Task: estimate the r2SCAN meta-GGA result for the Si_Cu-O_i pair in tetragonal copper dialuminide (No. 140) (θ-phase, 96 lattice sites per supercell, pair distance 3.82 Å, sharing 1 host neighbour, O sitting next to 4 Al atoms).
Answer: shortest O-Al distance 1.91 Å